{"compound": "AlHf₂TaB₈", "space_group": "P6/mmm, No. 191", "system": "lattice parameters set to TaNb₂AlB₈ values", "method": "r2SCAN", "mean distance to the nearest neighbour [Å]": 1.981, "mean distance from the Hf site to its 12 nearest neighbours [Å]": 2.486}